Q: What does r2SCAN meta-GGA give for Sc4Mn2CH (Fd-3m, #227)?
A: The bulk modulus is 83 GPa.